r2SCAN meta-GGA run on Y3Ge2S (Immm) finished: absolute value of eQV_zz/h at the sulfur nucleus = 0.603 MHz, highest nuclear quadrupole resonance frequency of sulfur = 0.304 MHz
r2SCAN meta-GGA run on tetragonal La2IrPd3Si4 (P-4m2) finished: La 5d orbital occupancy per atom = 2.2, centroid of the occupied La 5d PDOS (E_F = 0) = -2.79 eV, La 4f orbital occupancy per atom = 0.2, centroid of the occupied La 4f PDOS (E_F = 0) = -2.22 eV, Ir 5d orbital occupancy per atom = 8.1, centroid of the occupied Ir 5d PDOS (E_F = 0) = -3.26 eV
r2SCAN shifted to the HSE06 gap run on tetragonal Rb2AsOF5 (I4mm) finished: index of refraction at 589 nm for light polarized perpendicular to the c-axis = 1.46, n_c(589 nm) = 1.48
HSE06 hybrid DFT run on monoclinic AgHg2GaF8 (C2/m) finished: theoretical minimum direct band gap = 1.99 eV, theoretical band gap with SOC = 1.71 eV, theoretical lowest direct bandgap including spin-orbit interaction = 1.92 eV
r2SCAN+rVV10 run on triclinic C19H14N2O2 (P-1) finished: mean atomic volume = 9.9 Å³/atom
HSE06 hybrid DFT run on tetragonal SnGeSe4 (P-42c) finished: theoretical minimum direct band gap = 1.31 eV, theoretical band gap with SOC = 1.25 eV, theoretical lowest direct bandgap including spin-orbit interaction = 1.25 eV
r2SCAN meta-GGA run on hexagonal HoIrSn (P-62m) finished: reflectivity for light of wavelength 450 nm = 48 %, reflectivity for light of wavelength 550 nm = 44 %, reflectivity for light of wavelength 633 nm = 41 %, reflectivity for light of wavelength 650 nm = 42 %
r2SCAN meta-GGA run on Sc5MgZn6 (Immm) finished: mean atomic volume = 18.2 Å³/atom
r2SCAN+rVV10 run on Cs3Sb2I6Cl3 (P-3m1) finished: shortest Sb–Cl bond length = 2.86 angstrom, shortest Sb–I bond length = 2.87 angstrom, shortest Cs–Cl bond length = 3.79 angstrom, shortest Cs–I bond length = 3.99 angstrom
r2SCAN meta-GGA run on orthorhombic La2FeRu2 (Immm) finished: La 5d orbital occupancy per atom = 2.2, centroid of the occupied La 5d PDOS (E_F = 0) = -2.20 eV, La 4f orbital occupancy per atom = 0.2, centroid of the occupied La 4f PDOS (E_F = 0) = -1.51 eV, Fe 3d orbital occupancy per atom = 6.5, centroid of the occupied Fe 3d PDOS (E_F = 0) = -3.07 eV
r2SCAN+rVV10 run on C4H5N3I2 (P-1) finished: B_0 = 12 GPa
r2SCAN meta-GGA run on monoclinic Sc6C2PSe3 (C2/m) finished: resistivity–mean free path product along the worst axis = 47.5 ×10⁻¹⁶ Ω m²
r2SCAN+rVV10 run on PbN2Br2 (C2/m) finished: in-plane electron mass = 0.35 m0, conduction-band density-of-states effective mass = 0.93 m0, CB effective density of states at 300 K = 2.2e+19 per cm³, spacing of the two lowest CBs = 1.44 eV, hole effective mass m_h* = 3.1 m0, in-plane hole effective mass m*_h,∥ = 2.1 m0
r2SCAN+U run on triclinic FeAl2SnO6 (P1) finished: average QTAIM atomic volume of Fe = 9.5 Å3, average QTAIM atomic volume of Al = 3.3 Å3, average QTAIM atomic volume of Sn = 10.1 Å3, average QTAIM atomic volume of O = 12.1 Å3
r2SCAN meta-GGA run on cubic CrAl3 (Pm-3m) finished: V_zz at the Cr nucleus = 0.00 ×10²¹ V/m², V_zz at the Al nucleus = 1.25 ×10²¹ V/m², electric field gradient asymmetry η at the aluminum nucleus = 0.00, absolute value of eQV_zz/h at the aluminum nucleus = 4.43 MHz, highest nuclear quadrupole resonance frequency of aluminum = 1.33 MHz
r2SCAN meta-GGA run on tetragonal Ni5Cu2Zn (I4/mmm) (remark: metallic, and in good metals electrons carry most of the heat) finished: bulk modulus divided by modulus of rigidity = 2.55, longitudinal acoustic velocity = 5.63 km/s, shear sound velocity = 2.86 km/s, mean acoustic wave velocity = 3.20 km/s, characteristic Debye temperature Θ = 429 K, lower limit of lattice thermal conductivity = 1.3 W m-1 K-1
r2SCAN+U run on RbFeTc2O8 (P-3m1) finished: ΔE_f = -1.73 eV per atom
r2SCAN+U run on BaFeMo2O8 (C2/m) finished: average net Bader charge per Ba atom = 1.68 e, average net Bader charge per Fe atom = 1.61 e, average net Bader charge per Mo atom = 2.74 e, average net Bader charge per O atom = -1.10 e
HSE06 hybrid DFT run on PbLa2I2 (P-3m1) finished: theoretical band-gap energy = 0.45 eV
r2SCAN meta-GGA run on rhombohedral V2GaC (R3m) finished: B_0 = 189 GPa
r2SCAN meta-GGA run on triclinic CaAu6Zn3 (P1) finished: interband contribution to ε_2 at 0.5 eV = 188, interband contribution to ε_2 at 0.75 eV = 82, interband contribution to ε_2 at 1 eV = 46, interband contribution to ε_2 at 1.25 eV = 27, interband contribution to ε_2 at 1.5 eV = 18, interband contribution to ε_2 at 2 eV = 9.5
r2SCAN meta-GGA run on tetragonal Hf2NbFe5B2 (P4/mbm) finished: V_zz at the Hf nucleus = 7.03 ×10²¹ V/m², electric field gradient asymmetry η at the hafnium nucleus = 0.54, absolute value of eQV_zz/h at the hafnium nucleus = 573 MHz, highest nuclear quadrupole resonance frequency of hafnium = 119 MHz, V_zz at the Nb nucleus = -1.27 ×10²¹ V/m², electric field gradient asymmetry η at the niobium nucleus = 0.00
r2SCAN shifted to the HSE06 gap run on orthorhombic Ca3SiP4 (Pnma) finished: long-wavelength limit of the optical refractive index n_∞ = 3.19, high-frequency dielectric constant = 10.2, n(589 nm) = 4.20, Δn (long-wavelength limit) = 0.275, double refraction for 589 nm light = 1.040, absorption threshold for vertical transitions at α = 1 μm⁻¹ = 2.10 eV
r2SCAN meta-GGA run on tetragonal BeInAlSe4 (I-4) finished: splitting of the top two valence bands = 0.00 eV